Simulation summary

Compound, Case, Theory, Remark, Preferred charge state in the p-type limit (Fermi level at the Al0.25Ga0.75N VBM) [e], "Favored charge state under n-type-limit conditions, EF = EC of Al0.25Ga0.75N [e]"
Ga vacancy near the interface of SiO2 on the polar faces of Al0.25Ga0.75N, "0.8 Å into the Al0.25Ga0.75N from interface 1, the metal face, (0001), of Al0.25Ga0.75N against SiO2, at a site bonded to 3 N + 1 O", r2SCAN, one site in one model; shallow levels aren't counted; the defect moves or rebonds away from this site; includes a wider rearrangement of the stack, 3, -3